First-principles data

- sapphire (Al2O3), hafnium–yttrium defect pair (HfAl–YAl), lowest formation energy configuration for each q: DD-r2SCAN (remark: not checked against measurements) charge-state +1 relaxation volume, Fermi level pinned to the valence band edge 22.9 Å³, relaxation volume ΔV_rel of the +1 charge state, Fermi energy at the conduction band edge 31.0 Å³, ∂E^f/∂ε_biax, (001) plane, tensile ε > 0, q = +1, E_F = VBM -699 meV/%, strain derivative of the defect formation energy under uniaxial tension along [100], charge state +1, Fermi level at the VBM -247 meV/%
- wurtzite ZnO, interstitial nickel atom (Ni_i), at the global minimum of its migration energy profile: r2SCAN (remark: a rival form or path lies close; not checked against measurements) charge-state +2 relaxation volume, Fermi level pinned to the valence band edge 12.2 Å³, relaxation volume ΔV_rel of the +2 charge state, Fermi energy at the conduction band edge 15.5 Å³
- monoclinic ZrO2 (P21/c), Ge on Zr's site next to Y on Zr's site, in its lowest form at each charge: HSE06 (remark: the pair may not be bound; not checked against measurements) charge-state -3 relaxation volume, Fermi level pinned to the valence band edge 15.5 Å³, relaxation volume ΔV_rel of the -3 charge state, Fermi energy at the conduction band edge 17.2 Å³, ∂E^f/∂ε_biax, (001) plane, tensile ε > 0, q = -3, E_F = VBM -360 meV/%, strain derivative of the defect formation energy under uniaxial tension along [100], charge state -3, Fermi level at the VBM -197 meV/%
- α-quartz SiO2 (P3_221), aluminum–zirconium defect pair (AlSi–ZrSi), lowest formation energy configuration for each q: HSE06 (remark: the pair may not be bound; not checked against measurements) charge-state -1 relaxation volume, Fermi level pinned to the valence band edge 31.6 Å³, relaxation volume ΔV_rel of the -1 charge state, Fermi energy at the conduction band edge 14.7 Å³, ∂E^f/∂ε_biax, (001) plane, tensile ε > 0, q = -1, E_F = VBM -125 meV/%, minimum ∂E_form/∂ε over orientations, uniaxial tension along [100] with lateral relaxation, charge state -1, Fermi level at E_v -87 meV/%, upper limit over orientations of the formation energy vs. tensile strain slope, uniaxial stress along [100], charge -1, Fermi energy at the valence band edge -17 meV/%
- wurtzite GaN (P63mc), Al on Ga's site next to interstitial N, in its lowest form at each charge: DD-r2SCAN (remark: not checked against measurements) relaxation volume in charge state 0 8.7 Å³, formation energy sensitivity to equibiaxial tensile strain in the (001) plane for the defect with charge 0, ∂E_form/∂ε -188 meV/%, strain sensitivity of the defect formation energy under [100] uniaxial tensile stress, signed minimum over orientations (q = 0) -101 meV/%, dE_f/dε for uniaxial stress ∥ [100] (ε > 0 in tension, q = 0, max. over orientations) -2 meV/%
- baddeleyite-type HfO2, niobium–vacancy defect pair (NbHf–VO), lowest formation energy configuration for each q: r2SCAN (remark: not checked against measurements) charge-state -1 relaxation volume, Fermi level pinned to the valence band edge 1.0 Å³, relaxation volume ΔV_rel of the -1 charge state, Fermi energy at the conduction band edge 0.1 Å³
- zincblende AlAs (F-43m), interstitial magnesium atom (Mg_i), at the global minimum of its migration energy profile: r2SCAN (remark: not checked against measurements) charge-state +2 relaxation volume, Fermi level pinned to the valence band edge 16.4 Å³, relaxation volume ΔV_rel of the +2 charge state, Fermi energy at the conduction band edge 10.1 Å³
- Al3Zr (I4/mmm), off-center H on Al's site, the 4d Al site, D023 structure: r2SCAN (remark: another form may be the real one) relaxation volume V_rel calculated with a supercell of 200 lattice sites -0.5 Å³, separation between the defect atom and its nearest Al neighbour 1.87 Å, off-center displacement of the H defect atom 1.44 Å, Bader charge of the H defect atom -0.75 e